Formula	Space group	Method	Remark	Result
potassium cobalt fluoride KCo2F6	Cm, No. 8	r2SCAN+U	-	site magnetic moment (max.) 3.12 μB; saturation magnetization 0.08 T; E(lowest non-FM order) − E(FM) -42 meV per magnetic atom
barium nickel niobium oxide Ba3Ni2NbO9	Cm, No. 8	r2SCAN+U	the magnetic order is undecided	site magnetic moment (max.) 0.99 μB; saturation magnetization 0.06 T; E(lowest non-FM order) − E(FM) 0.0 meV per magnetic atom
calcium manganese silicide CaMn2Si2	I4/mmm, No. 139	r2SCAN	-	site magnetic moment (max.) 3.47 μB; saturation magnetization 0.00 T; absolute spin polarisation at the Fermi level 0.0 %; E(lowest non-FM order) − E(FM) -191.3 meV per magnetic atom
Co(IO3)2	P21, No. 4	r2SCAN	-	site magnetic moment (max.) 2.56 μB; saturation magnetization 0.26 T; E(lowest non-FM order) − E(FM) 1 meV per magnetic atom